Hf2ZrTiN4 (space group Pmmm) by SevenNet-l3i5 (machine-learned potential) => lowest optical phonon at the zone centre (negative if imaginary) 100.6 cm⁻¹
Ca₄Cu₃AuGa₂ (space group Cm, no. 8), (001) biaxial strain, ε_∥ = +2%, ε_⊥ = 0 by DFT (r2SCAN) => lowest optical phonon at the zone centre (negative if imaginary) 57.29 cm⁻¹